Simulation summary

An Os-for-Al substitution in sapphire (Al<sub>2</sub>O<sub>3</sub>) (defect charge +2, electron spin 3/2, point symmetry ~C3) was studied in PBEsol on HSE06 geometries, where its net spin on all the Al atoms equals 0.08 electrons, its net spin on all the O atoms equals 1.06 electrons and its net spin on all the Os atoms equals 1.86 electrons.